Computed values

Crystal & Space group & System & Theory & Remark & Result \\
\hline
wurtzite GaN & P63mc & Rh on Ga's site, charge 0, spin 1, about C3v symmetry & DD-PBE0 on HSE06 geometries & - & net spin on all the Ga atoms 0.09 electrons; net spin on all the N atoms 0.65 electrons; net spin on all the Rh atoms 1.25 electrons \\
zinc blende gallium phosphide & F-43m & oxygen–zinc defect pair ($\mathrm{O_{P}}$–$\mathrm{Zn_{Ga}}$), charge state -1, total spin 1/2, point group approx. Cs & r2SCAN on HSE06 geometries & this charge is never the stable one & net spin on all the Ga atoms 0.56 electrons; net spin on all the O atoms 0.10 electrons; net spin on all the P atoms 0.32 electrons; net spin on all the Zn atoms 0.02 electrons \\